We ran r²SCAN+U on BaCoF6Sr (P-31c) and found that its net magnetic moment μ is 0.33 Bohr magnetons per atom.
When CsCuF6Fe (P1) is calculated with r²SCAN+U, the net magnetic moment μ is 0.00 Bohr magnetons per atom.
When Au2NiO6Sc (C2/c) is calculated with r²SCAN+U, the net magnetic moment μ is 0.10 Bohr magnetons per atom.
When C2KO6Sr (C2/c) is calculated with DFT-r2SCAN, the net magnetic moment μ is 0.10 Bohr magnetons per atom.
We ran DFT-r2SCAN on Cs2O4PtRb2 (C2/m) and found that its net magnetic moment μ is 0.00 Bohr magnetons per atom.
When Co2IrLa8 (C2/m) is calculated with DFT-r2SCAN, the net magnetic moment μ is 0.00 Bohr magnetons per atom.
When Zn2CoCl6 (C2/c) is calculated with r²SCAN+U+rVV10, the net magnetic moment μ is 0.00 Bohr magnetons per atom.
We ran DFT-r2SCAN on F3Pt (R-3) and found that its net magnetic moment μ is 0.25 Bohr magnetons per atom. When it is measured, the saturation moment per atom is 0.2 μB (LiSbF6 type, 4.2 K, magnetization vs 1/H).
We ran r²SCAN+rVV10 on Rb3Np2ZrS6 (C2/m) and found that its net magnetic moment μ is 0.00 Bohr magnetons per atom.
We ran DFT-r2SCAN on CuSb2Ti8 (C2/m) and found that its net magnetic moment μ is 0.00 Bohr magnetons per atom.
We ran DFT-r2SCAN on FeMoNb2 (P4/mmm) and found that its net magnetic moment μ is 0.33 Bohr magnetons per atom.
We ran r²SCAN+rVV10 on UCl3·7H2O (P-1) and found that its net magnetic moment μ is 0.12 Bohr magnetons per atom.